Computed values

[r2SCAN+rVV10] amorphous SiO2 with 4.1 OH per nm², reaction O-H* + Hf(OiPr)4 → O-Hf(OiPr)3* + iPrOH (Hf(OiPr)4 = tetraisopropoxohafnium) at a full inhibitor layer of acetic acid (bound by AcOH + OH* → C2H3O2* + H2O; 3.4 per nm²), less one molecule per cell,, 1.45 nm² cell (remark: an unconfirmed saddle; one patch of a glass that a learned potential made; the slab has a lower form): shorter of the two H-O distances involved in the reaction at the transition state = 1.15 Å, d_long(H-O) of the reacting pairs at the TS = 1.28 Å, shorter of the two Hf-O distances involved in the reaction at the transition state = 2.10 Å, d_long(Hf-O) of the reacting pairs at the TS = 2.34 Å